First-principles data

compound, case, theory, remark, result
"ring species cyclo[CH2CH2CH2CH2CH2CH2CH2CH] adsorbed on Si-terminated PtSi(011), axes ordered b < a < c", -, rev-vdW-DF2, -, adsorbate net charge from Bader charge analysis -0.57 e; ΔΦ upon adsorption (1 adsorbate per 1.58 nm²) -0.36 eV; maximum harmonic vibrational wavenumber of the adsorbate 2974 cm-1
monoclinic hafnium oxide, "Ti replacing Hf complexed with a native O interstitial, charge -2, on the O site with 3 Hf at 2.04 to 2.14 Å, atom: Ti with 7 O at 1.88 to 2.41 Å, part of the defect", HSE06 ΔSCF on r²SCAN geometries, "such values missed their lab check, which had only other elements", Ti 2p binding energy minus that of titanium substituting for hafnium in charge state 0 -0.48 eV
acid dissociation [Ga(OH)2(H2O)4]⁺(aq) ⇌ [Ga(OH)3(H2O)2](aq) + H2O + H⁺(aq), -, r²SCAN-D4/SMD//B3LYP-D4 with 12 explicit outer waters, the same calculation in ωB97M-V/SMD missed its lab check; the method's mean absolute error on like measurements is 2.6 log units, acid dissociation exponent at 25 °C 4.3
polar orthorhombic (Pca21) Hf0.5Zr0.5O2 with Sr on 3.12% of the cation sites and compensating vacancies on 1.56% of the O sites, "(111) film at +3% biaxial strain, one quasi-random Zr16Hf15SrO63 cell", r²SCAN+rVV10, -, average QTAIM atomic charge of Sr 1.60 e; average QTAIM atomic charge of Hf 2.73 e; average QTAIM atomic charge of Zr 2.69 e; average QTAIM atomic charge of O -1.36 e
aqueous cleavage of the Sn-O bond of Sn(OH)3-OSn(OH)2CH3 (a cluster model of a tin-oxo resist) by HF2⁻, "3 further explicit waters, etchant at 1 mol/L, a path on which the metal first binds the new group", ωB97M-V/SMD//B3LYP-D4, "this method missed its lab check; another path, with a much lower barrier, may be taken instead; the metal has fewer neighbors than in many solids, so may react far more easily than its film; the metal may hold too few waters; ωB97M-V's barriers on metals are below measured ones; forms with a further bridge, which can be much lower, were left out", largest free energy barrier at 25 °C measured from the reactants or any preceding minimum 36.2 kJ/mol; log10 of the pseudo-first-order Eyring rate constant per bond in s⁻¹ at 25 °C and 1 mol/L etchant 6.4
"calcium- and titanium-codoped wurtzite AlN, with 16.7% and 16.7% of cation sites occupied, respectively", "stress-free, one quasi-random Al32Ca8Ti8N48 cell, single domain", DFT (PBEsol), the same calculation in r2SCAN+rVV10 missed its lab check, "piezoelectric coefficient d33 12.3 pm/V; piezoelectric coefficient d31 -5.0 pm/V; piezoelectric coefficient d15 -3.9 pm/V; d33,f with in-plane substrate clamping, along c 7.28 pm/V"
reaction Ru(EtCp)2* → Ru(cyclo[C(CHCH3)CHCHCHCH])(EtCp)* + H* on Ru(0001), -, harmonic transition-state theory on RPBE//rev-vdW-DF2, "the reactant is unbound in this method, so this means little", lg(k_fwd/s⁻¹) at 200 °C 6.8; lg(k_fwd/s⁻¹) at 300 °C 7.9; lg(k_fwd/s⁻¹) at 400 °C 8.7
"o-ZrO2 (Pca2₁, polar)", (001) film at -2% biaxial strain, r²SCAN+rVV10, -, density (ρ) 6.201 g/cm3; effective polar phonon frequency 325 cm-1
hydrogen interstitial near the heterointerface of an amorphous HfO2 film on amorphous SiO2, "0.4 Å into the amorphous SiO2 from interface 2, bonded to 1 O at charge +1, bonded to 1 Si at charge -1", HSE06 hybrid DFT, "one site in one model; a metastable level; the H stays a proton, with its electrons on the stack's own atoms; not converged with the cell's size; its depth differs with its charge; this method missed its lab check; includes rebonding", ΔQ (0/-1) 15.0 amu^½ Å
Mo(110) with adsorbed SiH3 and no other surface species or termination layer, "coverage 0.89 per nm², intact", r²SCAN+rVV10, "this method missed its lab check; at best metastable, as a reacted form is lower in r2SCAN+rVV10", adsorbate binding energy Eb (more negative = stronger binding) -4.03 eV
an adlayer of atomic O on Si-terminated TiSi(210) (axes b < c < a), 0.97 nm² cell, rev-vdW-DF2, "the surface itself rearranges; may be far too high, as forms that rebuild the surface were set aside; the thin slab's top layer has slid", "Φ(θ = 21.5 nm⁻²) 5.17 eV; mean net charge per adsorbate from Bader analysis, coverage 21.5 per nm² -1.41 e"
the gas-phase reaction MoF6 + cyclo[NHSiH2NHSiH2] → Mo(cyclo[NSiH2NHSiH2])F5 + HF, second reactant: a molecular model of a silazane ring of two Si; surface modeled: silicon nitride, r²SCAN-D4//ωB97X-D3(BJ), not checked against measurements; a structure keeps a stray imaginary mode, enthalpy barrier at 298 K with respect to the free reactants on the singlet potential energy surface 53.9 kJ/mol